DFT results

[PBEsol + Landauer transport] Ru substituting for Al at the Σ5 (210)[001] symmetric tilt grain boundary in CsCl-type RuAl, 0.84 solute atoms per nm² (remark: the same calculation in r2SCAN missed its lab check on pure metals' clean boundaries; what a magnetic solute adds depends strongly on the functional; the functionals differ on the solute's moment; may not be converged; its magnetic state is unsure): specific resistance of the spin-up channel = 3.55 fΩ m², specific resistance of the spin-down channel = 3.55 fΩ m²
[LDA + Landauer transport] Mn-decorated Σ9 (221)[1-10] symmetric tilt grain boundary in fcc Rh, substitutional solute on the Rh site, 4.62 atoms nm⁻² (remark: the same calculation in r2SCAN missed its lab check on pure metals' clean boundaries; what a magnetic solute adds depends strongly on the functional; may not be converged): specific resistance of the spin-up channel = 0.848 fΩ m², specific resistance of the spin-down channel = 1.24 fΩ m²
[r2SCAN + Landauer transport] hcp Ti(0001) / Al-terminated θ-CuAl2(110) junction, layers bottom-up, 3:1 surface cells, max. strain 3%, close-packed directions parallel (remark: this method missed its lab check on sharp joins of pure metals; an idealized interface; a layer is distorted or partly rebuilt; may not be converged): specific resistance of the spin-down channel = 12.4 fΩ m²